Crystal & Symmetry & Theory & Remark & Highest-frequency Γ mode without LO–TO splitting [cm^-1] & experiment \\
\hline
VO$_{2}$ & Pmma & r2SCAN+U & has imaginary modes; without LO-TO splitting & 819 & VO2 (low-temperature phase, P21/c): highest zone-centre phonon 710 cm⁻¹ (infrared-active, E perpendicular to a_m, infrared spectroscopy) \\
SnICl & Pnma & r2SCAN+rVV10 & without LO-TO splitting & 223 & - \\
Bi$_{2}$(SeO$_{3}$)$_{2}$(SeO$_{4}$) & C2/c & r²SCAN & without LO-TO splitting & 879 & - \\
Li2Fe(SO4)2 & P21/c & r2SCAN+U & without LO-TO splitting & 1245 & - \\
Ba$_{3}$SrBiO$_{6}$ & R$\bar{3}$ & r²SCAN & without LO-TO splitting & 519 & - \\
SrCaCoN$_{2}$ & C2/m & r²SCAN & without LO-TO splitting & 664 & - \\
LaInO$_{3}$ & P2$_{1}$/m & r²SCAN & without LO-TO splitting & 618 & - \\
BaSr$_{2}$CaSe$_{4}$ & P2/m & r2SCAN+rVV10 & without LO-TO splitting & 190 & - \\
FePSe & P21/c & r²SCAN & without LO-TO splitting & 374 & - \\
calcite-type AlBO$_{3}$ & R$\bar{3}$c & r²SCAN & without LO-TO splitting & 1266 & - \\
stannite CuZn$_{2}$InS$_{4}$ & - & r²SCAN & without LO-TO splitting & 337 & - \\
YCuS2 & Pnma & r²SCAN & without LO-TO splitting & 373 & - \\
SrZr(PO4)2 & C2/m & r²SCAN & has imaginary modes; without LO-TO splitting & 1204 & - \\
Cs$_{2}$AgTaS$_{4}$ & Fddd & r2SCAN+rVV10 & without LO-TO splitting & 428 & - \\
CdSiP2 & I-42d & r²SCAN & without LO-TO splitting & 478 & - \\
MnSnTeO$_{6}$ & P321 & r2SCAN+U & without LO-TO splitting & 772 & - \\